Computed values

At the DFT (PBEsol) level, Ca2Ag (I4/mcm) shows a volume of 29.7 A^3/atom.
According to HSE06 hybrid DFT, MgYGaGe2 (P3m1) has a volume of 21.8 A^3/atom.
According to DFT (PBEsol), Cs3OI (Pm-3m) has a volume of 39.2 A^3/atom.
At the r2SCAN meta-GGA level, LaAgAu2 (I4/mmm) shows a volume of 22.6 A^3/atom.
At the r2SCAN+D3(BJ)-ATM level, Ag2NaTa3O9 (P-3m1) shows a volume of 12.3 A^3/atom.
At the HSE12s level, Ca2AgSn (Fm-3m) shows a volume of 27.2 A^3/atom.
According to r2SCAN meta-GGA, Ge2BiSbSe5 (Cm) (+1% uniaxial strain along [100]) has a volume of 27.8 A^3/atom.
According to PET-OMat-S (machine-learned potential), CaPtPb2O6 (Cmmm) (at 7.5 GPa) has a volume of 13.9 A^3/atom.
At the HISS+SOC level, Mg3ZnTe4 (R-3m) shows a volume of 25.5 A^3/atom.
According to r2SCAN meta-GGA, KLiCdO2 (P3m1) has a volume of 14.6 A^3/atom.
At the r2SCAN meta-GGA level, Zn2OS (I-42d) (-1.2% biaxial strain in the (100) plane) shows a volume of 15.1 A^3/atom.
At the DFT-LDA level, Pd2CuSn4 (R-3m) (+1.6% biaxial strain in the (10-10) plane) shows a volume of 20.4 A^3/atom.